Calculated properties

Within HSE06, Rh2AgSn2(101) (P4/mbm, No. 127) (film thickness 11.4 Å) is found to have a workfunction of 4.32 eV.